compound & system & method & remark & net s spin on the atom (in its PAW sphere) [electrons] & net p spin on the atom (in its PAW sphere) [electrons] & net d spin on the atom (in its PAW sphere) [electrons] \\
\hline
a-InGaZnO4 (cooling rate 270 K/ps) & In atom (neighbours O at 2.06, 2.10, 2.15, 2.19 and 2.21 Å; nearest metal Ga at 2.99 Å; 2.48 Å from the defect) at an O vacancy (charge +1; the missing O was bonded to 1 In, 1 Ga and 1 Zn; nearest metals Zn at 1.7 Å, Ga at 2.1 Å, In at 2.5 Å, Ga at 3.2 Å and Ga at 3.5 Å) & DFT (r2SCAN) & a learned potential made the glass; this form is never the stable one in HSE06 & 0.002 & 0.006 & 0.006 \\